{"formula": "CuNiSb", "sg": "F-43m", "xc": "HSE", "density of electronic states g(E) within roughly 0.2 eV on either side of the Fermi level [states/eV per atom]": 0.376, "⟨vF⟩ [10⁵ m/s]": 10.73}
{"formula": "MoWAl", "sg": "Fmm2", "case": "on the lattice of TiWAl", "xc": "vdW-DF", "density of electronic states g(E) within roughly 0.2 eV on either side of the Fermi level [states/eV per atom]": 0.753}
{"formula": "Ba2SrNa", "sg": "P4mm", "xc": "HISS", "density of electronic states g(E) within roughly 0.2 eV on either side of the Fermi level [states/eV per atom]": 1.065, "⟨vF⟩ [10⁵ m/s]": 2.332}
{"formula": "Sc4As3Se", "sg": "Pm-3m", "xc": "TPSS", "density of electronic states g(E) within roughly 0.2 eV on either side of the Fermi level [states/eV per atom]": 0.229}
{"formula": "LaCuZn2Al", "sg": "Imm2", "xc": "DFT-LDA", "density of electronic states g(E) within roughly 0.2 eV on either side of the Fermi level [states/eV per atom]": 0.756}
{"formula": "TiRuRhSn", "sg": "F-43m", "xc": "r²SCAN-L", "density of electronic states g(E) within roughly 0.2 eV on either side of the Fermi level [states/eV per atom]": 1.191, "⟨vF⟩ [10⁵ m/s]": 1.826}
{"formula": "Hf2CO", "sg": "I41/amd", "xc": "DFT-LDA", "density of electronic states g(E) within roughly 0.2 eV on either side of the Fermi level [states/eV per atom]": 0.281}
{"formula": "IrCu2Al", "sg": "F-43m", "xc": "HSE", "density of electronic states g(E) within roughly 0.2 eV on either side of the Fermi level [states/eV per atom]": 0.275, "⟨vF⟩ [10⁵ m/s]": 9.173}